Formula; Symmetry; Method; Permittivity at 633 nm (ε1); Permittivity at 633 nm (ε2)
Ca2Pt6BP; Pmmn; DFT-r2SCAN; -2.1; 16
intermetallic SrNi2In5; Immm; DFT-r2SCAN; -4.8; 17
intermetallic PtPb4; P4/nbm; DFT-r2SCAN; -15; 19
Y2PdSi3; P6/mmm; DFT-r2SCAN; 7.2; 24
Pt5SnGe; P4/mmm; DFT-r2SCAN; -2.8; 32
intermetallic La2YPt9; R-3m; DFT-r2SCAN; -4.5; 24
YSc2Al2; Cmcm; DFT-r2SCAN; -0.35; 26
intermetallic MnPt6Zn; P4/mmm; DFT-r2SCAN; -4.9; 24
BaSrInGa; Amm2; DFT-r2SCAN; 0.99; 15
intermetallic YSc3Cu4; P4/mmm; DFT-r2SCAN; -2.4; 8.3
intermetallic Sr3In4Sn4; Immm; DFT-r2SCAN; -5.3; 23
ordered W0.5Mo0.5; P4/nmm; DFT-r2SCAN; 5.0; 30
yttrium silver silicide (Y2Ag2Si3); Cmcm; DFT-r2SCAN; 7.3; 22
intermetallic TiRuRhIr; Pmmm; DFT-r2SCAN; 4.5; 38
intermetallic Pd5Cu2Ag5; C2/m; DFT-r2SCAN; -6.6; 16
intermetallic CoRh3; P63/mmc; DFT-r2SCAN; -24; 37